- rhombohedral Ca3Ag7Ga2 (space group R-3m): r2SCAN meta-GGA ΔE_f -0.25 eV per atom
- monoclinic Sc6InAl3 (space group P2_1/m): r2SCAN meta-GGA ΔE_f -0.40 eV per atom
- Mg8GaAl2 (space group Immm): r2SCAN meta-GGA ΔE_f -0.01 eV per atom
- monoclinic K3HoBr6 (space group P2_1/c): r2SCAN+rVV10 ΔE_f -2.07 eV per atom